Computed values

Q: What does r²SCAN+rVV10 give for the reaction N-H* + N-Zr(C5H5)(NMe2)2* → (N)2Zr(C5H5)(NMe2)* + HNMe2 (later ligand exchange; following N-H* + ZrCp(NMe2)3 → N-Zr(C5H5)(NMe2)2* + HNMe2; the grafted Zr is bonded to one NH of the surface) on β-Si<sub>3</sub>N<sub>4</sub>(0001) slab with 6.0 NH<sub>2</sub> and 6.0 NH surface sites per nm² (cell area 1.50 nm²) (remark: may be largely strain)?
A: The product bond length r(Zr–N) for the newly formed bond is 2.15 Å.